{"formula": "a rearranged form of amorphous Al2O3 with F, after replacing 1.8 O per nm² by 2 F each", "case": "1.11 nm² cell", "xc": "r²SCAN+rVV10", "remark": "a rebuilt layer, which a real surface needn't reach; from a provisional projection; one patch of a glass that a learned potential made", "ICOHP before modification, averaged over the intact back bonds to the F and O neighbors of surface Al that goes on to bind 1 added F [eV]": -5.40, "⟨ICOHP⟩ after modification (intact back bonds to F and O, surface Al with 1 added F) [eV]": -5.45}
{"formula": "amorphous-phase InGaZnO4", "case": "Ga atom (bonded to 4 O; 3.18 Å from the defect) at an O vacancy holding one H (charge +1; as H on metal; the missing O was bonded to 2 Ga and 1 Zn; nearest metals Zn at 2.2 Å, Ga at 2.2 Å, Ga at 2.4 Å, Zn at 2.8 Å and Ga at 3.2 Å)", "xc": "DFT-r2SCAN", "remark": "not checked against measurements; a learned potential made the glass; without the cell's charged background, about 0.2 eV higher per unit of positive charge; with the core hole its sign may differ", "ΔE_B(Ga 1s, initial state) with respect to the pristine-film Ga average [eV]": 0.01, "ΔE_B(Ga 1s, initial state) with respect to the same site in the defect-free cell [eV]": 0.02}
{"formula": "ZrO2(-111) (monoclinic, hydroxylated, bridging OH at 4.5 nm⁻²)", "case": "surface Zr atom (bonded to 6 O, and to O of the adsorbate; 1.5 Å below the adsorbate-free surface's top heavy atom) beside the adsorbed product of the step O-Zr(NEtMe)3* + H2O → O-Zr(NEtMe)2(OH)* + HNEtMe (earlier: Zr(NEtMe)4 binds at O-H and loses NEtMe as HNEtMe), coverage 0.75 per nm²", "xc": "HSE06 ΔSCF on r²SCAN+rVV10 geometries", "remark": "its lab check passed, but had no case like this; the product may have lower forms; less sure for a transition metal in a compound", "Zr 3d5/2 core-level shift with respect to the substrate line [eV]": 0.01}
{"formula": "(110) facet of RhAl, Al/Rh-terminated, with adsorbed CHC", "case": "1.01 nm² cell", "xc": "rev-vdW-DF2", "remark": "not checked against measurements", "ΔE_f per adsorbate at 1.0 nm^-2 vs. CH4(g) and H2(g), mean [eV]": 3.07, "ΔE_f per adsorbate at 2.0 nm^-2 vs. CH4(g) and H2(g), mean [eV]": 3.09, "ΔE_f per adsorbate at 4.0 nm^-2 vs. CH4(g) and H2(g), mean [eV]": 3.07, "ΔE_f per adsorbate at 4.9 nm^-2 vs. CH4(g) and H2(g), mean [eV]": 3.28, "ΔE_f per adsorbate at 5.9 nm^-2 vs. CH4(g) and H2(g), mean [eV]": 3.46, "ΔE_f per adsorbate at 7.9 nm^-2 vs. CH4(g) and H2(g), mean [eV]": 3.85}
{"formula": "wurtzite GaN with Mg on 16.7% of the cation sites and Si on 16.7% of the cation sites", "case": "(0001) film at -2% biaxial strain, one quasi-random Ga32Mg8Si8N48 cell", "xc": "DFT (LDA)", "remark": "not checked against measurements", "a lattice parameter [Å]": 3.080, "c [Å]": 5.150}
{"formula": "8-cation-layer free-standing (11-20) slab of hexagonal wurtzite GaN (P63mc)", "case": "bare", "xc": "one-shot HSE06 on r²SCAN+rVV10 orbitals and geometries", "remark": "not checked against measurements; the k-mesh can miss a band edge", "E_ea relative to the bulk conduction-band edge (mean of both sides) [eV]": 3.50}
{"formula": "a-SiO2 with an OH site density of 4.1 sites/nm²", "case": "reaction O-H* + Hf(MeCp)2Me(OMe) → O-Hf(MeCp)2(OMe)* + CH4 (Hf(MeCp)2Me(OMe) = methoxo(methyl)bis(methylcyclopentadienyl)hafnium), 1.45 nm² cell", "xc": "rev-vdW-DF2//r²SCAN+rVV10", "remark": "not checked against measurements; one patch of a glass that a learned potential made; the gaseous product is hardly bound there; the reference surface relaxed to a lower form; the slab has a lower form", "reaction energy from the separated reactants to the adsorbed products [eV]": -2.60}
{"formula": "m-hafnium oxide", "case": "Co at the Hf position, charge -1, spin 2, about C1 symmetry, nucleus: O with 3 Hf at 2.12 to 2.22 Å and 1 Co at 2.17 Å, 2.17 Å from the atom with the most spin", "xc": "DFT-HSE06", "l = 1 component of the spin population in the atom's PAW sphere [electrons]": 0.073}